Simulation summary

HSE06 gives a Si vacancy with 4 N in place of 4 C beside it near the interface of nitrided SiO2 on the polar faces of 4H-SiC (3.2 Å into 4H-SiC from interface 1, Si face (0001) of 4H-SiC against nitrided SiO2) (remark: one site in one model; shallow levels aren't counted) a q(E_F = E_VBM), 4H-SiC of 2 e and a stable charge state at the CBM of 4H-SiC of 0.00 e.